First-principles data

In-Ga-Zn oxide (amorphous, 1:3:2 metal atomic ratio), O atom (bonded to 1 In and 2 Ga; 2.80 Å from the defect) at an O vacancy (charge +2; the missing O was bonded to 1 In, 1 Ga and 1 Zn; nearest metals Zn at 2.4 Å, In at 2.9 Å, Ga at 3.2 Å, Ga at 3.3 Å and Ga at 3.4 Å); r²SCAN (remark: such values missed their lab check; a learned potential made the glass); C_Q(¹⁷O): 5.61 MHz; quadrupole asymmetry parameter η: 0.34
gas-phase reaction La(thd)3 → La(thd)2 + thd, thd: 2,2,6,6-tetramethyl-3,5-heptanedionato; PBE0-D3(BJ) (remark: not checked against measurements; the functionals disagree widely); enthalpy of bond dissociation at 298 K: 491.6 kJ mol⁻¹; ΔrS(298 K, 1 bar): 226 J/(mol K)
H-containing amorphous SiOCN (11 at.% H, simulated as Si40O40N18C10H14), reaction Si-O + H2 → Si-H + H-O of one molecule with one Si-O bond, at one 1.66 Å bond picked for a low product, with the attacked Si bonded to 2 O, 1 N and 1 C, and the leaving O to 2 Si at an angle of 172° to the bond; r²SCAN+rVV10 (remark: barely checked against measurements; the glass is a bond-switching model; probably about 0.2 eV too low, to judge by coupled cluster on molecules); energy of the activated complex relative to the free gas and the bare glass: 2.16 eV; activation energy relative to the molecule's lowest-energy state next to the bond: 2.13 eV
the aqueous cleavage of the Si-Si bond of SiH2(OH)-SiH2CH3 (a cluster model of carbon-doped silicon) by water, 3 further explicit waters, in pure water, direct path with no adduct; LC-ωPBE-D3(BJ)/SMD//B3LYP-D4 (remark: this method missed its lab check); Gibbs free energy of the reactant complex relative to the separated reactants at 25 °C: 14.9 kJ mol⁻¹; Gibbs free energy of the transition state (Si–O formation, Si–Si cleavage and 4 H transfers) relative to the separated reactants at 25 °C: 146.5 kJ mol⁻¹; Gibbs free energy change from the separated reactants to the product complex at 25 °C: -79.8 kJ mol⁻¹